We ran r2SCAN on Ba$_{2}$CuO$_{3}$ in Immm (-0.5% [001] uniaxial strain) and found that its density of states within about 0.2 eV of the Fermi energy is 0.114 states/eV per atom, its strain energy E$_{s}$ is 0.158 meV/atom and its stress along the uniaxial loading direction (positive for tension) is -0.624 GPa.
When Zr$_{2}$InC in R3m is calculated with mBEEF, the density of states within about 0.2 eV of the Fermi energy is 0.271 states/eV per atom and the average Fermi velocity is 5.820 10⁵ m/s.
We ran v2-sregTM on Mg$_{5}$CdZn$_{4}$Sn$_{2}$ in I4/mmm and found that its density of states within about 0.4 eV of the Fermi energy is 0.344 states/eV per atom.
We ran r2SCAN on CuAlSnSe4 in I-4 (-1% biaxial strain in the (001) plane) and found that its strain energy E$_{s}$ is 0.855 meV/atom and its average of the two in-plane principal stresses (tension taken as positive) is -0.558 GPa.